DFT results

| compound | symmetry | case | method | theoretical smallest direct gap [eV] |
|---|---|---|---|---|
| KNa2VSe4 | I-42m | (100) surface, 3.7 Å film | r²SCAN | 1.649 |